Computed values

When MnCoIrAl (space group No. 216) is calculated with r2SCAN meta-GGA (remark: metallic, and in good metals electrons carry most of the heat), the bulk-to-shear modulus ratio is 1.85, the longitudinal wave speed cL is 5.49 km/s, the shear wave velocity is 3.08 km/s, the average sound velocity is 3.43 km/s, the Debye temperature θD is 434 K and the theoretical minimum κL is 1.2 W m-1 K-1. We ran r2SCAN meta-GGA on CaLaPd4 (space group No. 216) (remark: metallic, and in good metals electrons carry most of the heat) and found that its bulk-to-shear modulus ratio is 3.03, its longitudinal wave speed cL is 4.26 km/s, its shear wave velocity is 2.04 km/s, its average sound velocity is 2.29 km/s, its Debye temperature θD is 254 K and its theoretical minimum κL is 0.64 W m-1 K-1. When Sr2MgCu3Sn4 (space group No. 115) is calculated with r2SCAN meta-GGA (remark: metallic, and in good metals electrons carry most of the heat), the bulk-to-shear modulus ratio is 2.03, the longitudinal wave speed cL is 3.98 km/s, the shear wave velocity is 2.17 km/s, the average sound velocity is 2.42 km/s, the Debye temperature θD is 252 K and the theoretical minimum κL is 0.57 W m-1 K-1. We ran r2SCAN meta-GGA on Sc6AuGa5 (space group No. 65) (remark: metallic, and in good metals electrons carry most of the heat) and found that its bulk-to-shear modulus ratio is 2.70, its longitudinal wave speed cL is 4.71 km/s, its shear wave velocity is 2.34 km/s, its average sound velocity is 2.63 km/s, its Debye temperature θD is 294 K and its theoretical minimum κL is 0.74 W m-1 K-1. When LaMnNiSi2 (space group No. 119) is calculated with r2SCAN meta-GGA (remark: metallic, and in good metals electrons carry most of the heat), the bulk-to-shear modulus ratio is 1.63, the longitudinal wave speed cL is 5.82 km/s, the shear wave velocity is 3.38 km/s, the average sound velocity is 3.75 km/s, the Debye temperature θD is 431 K and the theoretical minimum κL is 1.0 W m-1 K-1. We ran r2SCAN meta-GGA on AgInW2O8 (space group P2/c) and found that its bulk-to-shear modulus ratio is 2.88, its longitudinal wave speed cL is 4.55 km/s, its shear wave velocity is 2.22 km/s, its average sound velocity is 2.49 km/s, its Debye temperature θD is 319 K and its theoretical minimum κL is 0.92 W m-1 K-1. We ran r2SCAN meta-GGA on La2Zn6Ga3 (space group No. 189) (remark: metallic, and in good metals electrons carry most of the heat) and found that its bulk-to-shear modulus ratio is 2.20, its longitudinal wave speed cL is 4.18 km/s, its shear wave velocity is 2.23 km/s, its average sound velocity is 2.49 km/s, its Debye temperature θD is 275 K and its theoretical minimum κL is 0.66 W m-1 K-1. We ran r2SCAN meta-GGA on BaAg2SnS4 (space group I222) and found that its bulk-to-shear modulus ratio is 2.34, its longitudinal wave speed cL is 3.49 km/s, its shear wave velocity is 1.82 km/s, its average sound velocity is 2.04 km/s, its Debye temperature θD is 207 K and its theoretical minimum κL is 0.46 W m-1 K-1.